DFT results

At the HSE06 hybrid DFT level, CaMgGeO4 (Pnma) shows a calculated E_g (direct) of 5.56 eV.
In experiments on AlN (P63mc), the density is 3.26 g/cm³ (wurtzite, 300 K). According to DFT-LDA, 2H-AlN has a crystallographic density D_x of 3.33 g/cm^3 and a decomposition energy (negative if stable) of -1670 meV per atom.
According to r2SCAN meta-GGA, trigonal TaNbSnC (tantalum niobium tin carbide) (P-3m1) (no spin) has a crystallographic density D_x of 9.95 g/cm^3, an atomization energy per atom of 6.70 eV/atom and an electronic density of states at the Fermi level N(E_F) of 0.36 per eV per atom.
At the r2SCAN meta-GGA level, the (001) face of orthorhombic Zr5Ge3Te (Aea2) shows a surface energy of 0.96 J m-2.
According to a learned potential, on slabs that it relaxed and DFT didn't, cubic Ta-Re compound Ta3Re (Fm-3m) has an average surface energy of the equilibrium crystal shape from slabs relaxed with a machine-learned potential rather than DFT of 3.36 J m-2, a percentage area of the dominant form in the equilibrium habit, from slabs optimised with a machine-learned interatomic potential and not DFT of 65 %, an equilibrium crystal shape (ECS) flatness (slabs relaxed by ML potential, not DFT) of 1, an elongation of the equilibrium crystal shape from slabs relaxed with a machine-learned potential rather than DFT of 1 and a Wulff shape sphericity (MLIP-relaxed slabs, no DFT relaxation) of 0.96.
According to r2SCAN+U, CoRhO3 (R3c) has a bulk modulus of 201 GPa.
At the HSE06 hybrid DFT level, rhombohedral GeP2S6 (R3) shows a calculated E_g (direct) of 1.97 eV.
According to r2SCAN+rVV10, orthorhombic RbInGa2F8 (rubidium indium gallium fluoride) (Pmmn) has a crystallographic density D_x of 4.72 g/cm^3, a decomposition energy (negative if stable) of 5 meV per atom and an atomization energy per atom of 4.21 eV/atom.
As measured, KTaO3 (Pm-3m) has a shear modulus of 124 GPa and a Young's modulus of 316 GPa. According to GGA-PBEsol, cubic KTaO3 (potassium tantalum oxide) (Pm-3m) has a shear elastic modulus of 129 GPa and a tensile modulus of 319 GPa.
According to r2SCAN+D4, monoclinic GeSeS (Pc) has a bulk modulus of 15 GPa.
According to r2SCAN meta-GGA, orthorhombic ordered Hf0.5Zr0.5O2 (P2_12_12_1) has a crystallographic density D_x of 8.27 g/cm^3, a decomposition energy (negative if stable) of 15 meV per atom and an atomization energy per atom of 7.66 eV/atom.
According to r2SCAN meta-GGA, tetragonal Hf-Pt-Al compound HfPt5Al2 (I4/mmm) has a shear elastic modulus of 96 GPa and a tensile modulus of 253 GPa.
According to r2SCAN meta-GGA, the (011) face of orthorhombic HgSO4 (Pmn2_1) has a surface energy of 0.26 J m-2.
According to r2SCAN meta-GGA, the (110) surface of TlBa4In3O10 (Pma2) has a valence band maximum below the vacuum level of 3.85 eV.
According to r2SCAN+rVV10, rhombohedral Re4As6S3 (R3m) has an average volume per atom of 18.6 Å^3/atom.
According to r2SCAN+rVV10, orthorhombic ordered W0.6Mo0.4O3 (Pnma) has a ΔH_f of -2.23 eV/atom.